DFT (PBEsol) predicts that a S monomer on W(211) has a shortest adatom–W bond length at the global-minimum site of 2.39 Å, a perpendicular height over the clean surface's highest atom, in the most favorable site of 1.32 Å, an atoms-in-molecules (AIM) charge at the lowest-energy site of -0.84 e and a magnitude of the adatom's Hirshfeld magnetic moment (spin only) at the lowest-energy site of 0.00 μ_B.